Simulation summary

formula, case, functional, remark, quadrupole coupling C_Q of ¹⁷O [MHz], field-gradient asymmetry η
reduced-density amorphous InGaZnO₄ (ρ = 5.53 g cm⁻³), "O atom (neighbours Ga at 1.84 Å (which has 4 O), Ga at 1.87 Å (4 O), Zn at 2.00 Å (4 O); 2.7 Å from the defect) at an O vacancy holding one H (charge -1; as H on metal; the missing O was bonded to 1 In, 1 Ga and 1 Zn; nearest metals Zn at 1.8 Å, In at 2.4 Å, Ga at 2.8 Å, In at 2.9 Å and Zn at 3.0 Å)", HSE06 on r2SCAN geometries, "such values missed their lab check; a learned potential made the glass; metals trap two of the electrons, and in HSE06 such forms are almost never as stable as charge +1; includes a lasting rearrangement of the glass", 6.20, 0.27